Calculated properties

| compound | symmetry | case | functional | remark | net p spin on the atom (in its PAW sphere) [electrons] |
|---|---|---|---|---|---|
| α-Al2O3 | R-3c | F on O's site, charge 0, spin 1/2, about C2 symmetry, nucleus: O with 4 Al at 1.82 to 2.03 Å, 1.99 Å from the atom with the most spin, mean of 2 alike | HSE06 hybrid DFT | this charge is never the stable one | 0.043 |
| α-quartz SiO2 | P3221 | P on Si's site next to a vacancy of O, charge 0, spin 1/2, about C1 symmetry, nucleus: O with 2 Si at 1.61 to 1.64 Å, 1.64 Å from the atom with the most spin, the higher in isotropic coupling's size of 2 such | HSE06 hybrid DFT | - | 0.054 |
| m-HfO<sub>2</sub> | - | substitutional Cr impurity at the Hf site, charge +2, spin 1, about C1 symmetry, nucleus: O with 1 Cr at 1.65 Å and 2 Hf at 2.30 to 2.81 Å, 1.65 Å from the atom with the most spin | HSE06 hybrid DFT | a lower, rearranged state exists | -0.096 |
| baddeleyite (ZrO<sub>2</sub>) | - | substitutional N impurity at the O site, charge +2, spin 1/2, on the O site with 3 Zr at a mean 2.09 Å, about C1 symmetry, nucleus: O with 3 Zr at 2.06 to 2.13 Å, 2.72 Å from the atom with the most spin | HSE06 hybrid DFT | - | 0.021 |